Calculated properties

We ran GGA-PBEsol on Co$_5$Ge$_2$Si$_3$ (C2/m) (ε$_{biax}$ = +0.75% in the (001) plane) and found that its magnetic moment is 0.18 μB/atom.

We ran GGA-PBE on TiCoNiGa (P4mm) and found that its magnetic moment is 0.22 μB/atom.